Simulation summary

formula	method	remark	log10 of the through-sheet barrier-crossing rate (s⁻¹ per pore, from the gas phase at 1 bar, 25 °C)	log10 of the through-sheet barrier-crossing rate (s⁻¹ per pore, from the gas phase at 1 bar, 400 °C)
one Ar atom on free-standing graphene with a six-atom hole (one ring) whose 6 rim atoms each carry one H	transition-state theory on RPBE-D3(0) on r²SCAN+rVV10 geometries	not checked against measurements; rough, by a factor of ten or more; no tunnelling	-28.9	-9.5
one Ne atom on free-standing monolayer h-BN with a divacancy	transition-state theory on rev-vdW-DF2 on r²SCAN+rVV10 geometries	not checked against measurements; bonds of the sheet break open; rough, by a factor of ten or more; no tunnelling	-49.3	-18.3